Calculated properties

Bi1 Cs1 S2 (P2$_{1}$/m) by r2SCAN+rVV10 => net magnetic moment 0.0 μB per atom
Sc4Rh7Ge6 (Im-3m) by r²SCAN => calculated band gap 0.0 eV
O4 Rb1 Sc1 Si1 (I$\bar{4}$) by the Bethe-Salpeter equation (on r2SCAN's bands) => binding energy of the lowest singlet exciton by the Bethe-Salpeter equation 0.940 eV, height of the first bright exciton above the lowest singlet 302 meV, total oscillator strength of the first bright exciton 1.58 per nm³, best-polarised oscillator strength of the first bright exciton 2.4 per nm³, height of the lowest singlet exciton above the lowest triplet 105.4 meV
GdRh5H4 (P1) by r²SCAN => calculated band gap 0.0 eV